| formula | method | remark | shortest distance to an Pd atom at the most stable adsorption site [Å] | h_ad at the global-minimum site (zero at the clean surface's outermost atom) [Å] | net Bader charge at the lowest-energy adsorption site [e] | adatom local spin magnetic moment, magnitude, by Hirshfeld analysis at the energetically most favourable site [μB] |
|---|---|---|---|---|---|---|
| individual Ti atom on the (100) surface of Pd | GGA-PBEsol | the adatom is metastable, as it's lower once it enters or rearranges the surface | 2.31 | 1.08 | 1.28 | 0.00 |